First-principles data

HSE06 run on monoclinic HfO2 (space group P21/c), interstitial Co, net spin 2 μB at charge +3 and 1 μB at charge +2 (remark: such values missed their lab check) finished: structural relaxation energy of the q = +3 state from the atomic positions of the q = +2 state = 0.86 eV, dimensionless Huang–Rhys coupling constant S for the defect relaxing in charge state +3 from its charge +2 geometry = 19, effective phonon energy ħΩ in charge state +3, along the +3/+2 configuration coordinate = 38 meV, structural relaxation energy of the q = +2 state from the atomic positions of the q = +3 state = 0.88 eV, dimensionless Huang–Rhys coupling constant S for the defect relaxing in charge state +2 from its charge +3 geometry = 19, effective phonon energy ħΩ in charge state +2, along the +3/+2 configuration coordinate = 38 meV